First-principles data

* ScSiTe3 (P-31m, No. 162): r2SCAN and r2SCAN+rVV10 ε(0) 12.7